Calculated properties

## clean Pt(111) vs. amorphous SiO2 with 4.1 OH/nm², initial uptake of HfCl4 after the inhibitor bis(dimethylamino)dimethylsilane (100 Pa; a full layer wherever it stays), precursor supplied at 10 Pa
transition-state theory on rev-vdW-DF2//r2SCAN+rVV10 (no better than guessing on published processes) results
remark: this method missed its lab check on sticking probabilities; first steps on ideal surfaces, not a film's selectivity; one patch of a glass that a learned potential made; the slab has a lower form; this approach missed its lab check on selectivity; uptake on Pt(111) may be too high; uptake on SiO2 is rough
log10(R_Pt(111)/R_SiO2) for uptake at 150 °C: 1.6
log10(R_Pt(111)/R_SiO2) for uptake at 250 °C: 2.2